* olivine-type CaGeMnO4: r2SCAN+U+rVV10 mass density 4.13 g/cm³